gaseous CF3OCHF2, name: difluoromethyl trifluoromethyl ether | ωB97M-V//ωB97X-D3(BJ) | VIE: 13.65 eV